We ran r2SCAN on CsHgAsO4 (P21/m) and found that its shortest As–O bond length is 1.67 Å, its shortest Hg–O bond length is 2.20 Å and its shortest Cs–O bond length is 3.03 Å.
We ran r2SCAN on Ca2Pt4Al3Sn (P-4m2) and found that its shortest Pt–Al bond length is 2.44 Å, its shortest Pt–Sn bond length is 2.63 Å and its shortest Ca–Pt bond length is 3.28 Å.